First-principles data

Within r2SCAN+rVV10, a monoclinic SrGeS3(100) slab (space group C2/m) (terminated by Sr over 2 S) is found to have a surface energy γ of 0.39 J/m2.

The (100) surface of Ga3Cl7 (space group Pna21) (ending in half a plane of Cl over Cl, from the bulk band edges) was studied in r2SCAN+rVV10, where its ionization energy equals 7.37 eV.

a cubic HoAu(111) slab (space group Pm-3m) (terminated by a half layer of Au over Ho) was studied in r2SCAN meta-GGA, where its work function Φ equals 3.08 eV.

The (001) surface of La4Pt2Bi (space group Cmcm) (ending in La over Pt and, on the other side, ending in LaBi over La) was studied in r2SCAN meta-GGA, where its avg. surface energy γs equals 0.74 J/m2 and its average tensile surface stress (τ11 + τ22)/2 equals 0.2 N/m.

Within r2SCAN meta-GGA, a neutral Al vacancy (VAl) in rhombohedral LaAl3(BO3)4 (space group R32) (Al-rich conditions) is found to have a formation energy of 13.32 eV.

an orthorhombic CsZn2HP2O8(010) slab (space group Cmce) (terminated by a half layer of CsH over O) was studied in r2SCAN meta-GGA, where its Cs surface-atom displacement along the outward normal, referenced to the slab center equals -0.38 angstrom and its H surface-atom displacement along the outward normal, referenced to the slab center equals -0.80 angstrom.

Within r2SCAN meta-GGA, a neutral P vacancy (VP) in cubic Ga4As3P (space group P-43m) (P-rich conditions) is found to have a formation energy of 4.04 eV.

Within HSE06 hybrid DFT, a monoclinic NaGaCr2O8(11-2) slab (space group C2/m) (terminated by O over O, from the bulk band edges) is found to have an ionization energy of 8.95 eV.

Within r2SCAN meta-GGA, the (110) surface of YFeNi4 (space group Cmmm) (ending in Ni over FeNi and, on the other side, ending in YNi over Ni) is found to have an avg. surface energy γs of 2.01 J/m2 and an average tensile surface stress (τ11 + τ22)/2 of 1.5 N/m.

A Si–Sc defect pair (SiZr–ScZr) in m-zirconia was studied in HSE06 hybrid DFT (remark: some electrons of Sc_Zr–Si_Zr(-2) may be the host's own), where its transition level ε(-/2-) measured from the VBM equals 4.86 eV and its transition level ε(-/2-) measured down from the CBM equals 0.34 eV.

a monoclinic Y3Ni4Al2(100) slab (space group C2/m) (terminated by a half layer of Y over Ni) was studied in r2SCAN meta-GGA, where its Y surface-atom displacement along the outward normal, referenced to the slab center equals -0.36 angstrom.

monoclinic Ta3TeBr7 (space group Cm) was studied in r2SCAN+rVV10, where its calculated electronic band gap of a single layer equals 0.97 eV.